freestanding (011)-oriented HfO₂ thin film 8 cation layers thick, cut from the ferroelectric orthorhombic Pca2_1 phase, polar axis c, in-plane lattice relaxed, with areas as cut, with 1 × (OH⁻ added on the positive face and H⁺ added on the negative face) per 37 Å² cell / LDA on r2SCAN+rVV10 geometries (remark: not checked against measurements; sensitive to the arrangement of H) / vacuum level offset ΔE_vac (positive polar face minus negative polar face) 0.84 eV
6-cation-layer unsupported (001) slab of anatase TiO₂ (space group I41/amd), 8 adsorbed H₂O per face in a 2×2 cell (57 Å²) / r2SCAN+rVV10 (remark: not checked against measurements) / surface stress along the 7.55 Å cell edge (tensile positive) 1.67 N/m / surface stress τ transverse to the 7.55 Å unit-cell edge (τ > 0 tensile) -0.51 N/m / magnitude of the surface shear stress along the 7.55 Å cell edge 0.00 N/m
the reaction OH* → H* + O* on Al-terminated RuAl(100) precovered with 20.5 O per nm², 1.07 nm² cell / r2SCAN+rVV10//rev-vdW-DF2 (remark: the same calculation in rev-vdW-DF2 missed its lab check on clean surfaces' barriers; the surface itself rearranges; an adsorbed state may be short-lived; the layer has a lower arrangement that the search missed; the barrier may be too high, as the path starts above the reactants' lowest state; the saddle has no imaginary mode on a rigid slab; may include a further rebuilding of the surface) / reverse Ea relative to isolated adsorbed products 2.26 eV
bare Cu(100), ordered monolayer of the carboxylic acid C11H5F17O2 (R-COOH → RCOO* + ½ H2, R = 1H,1H,2H,2H-perfluorodecyl), 2.25 molecules per nm², 1 per cell / BEEF-vdW on rev-vdW-DF2 geometries (remark: not checked against measurements) / energy of reaction per attached molecule starting from the unfunctionalised substrate and the gas (negative if downhill) -1.32 eV / Φ_bare 4.73 eV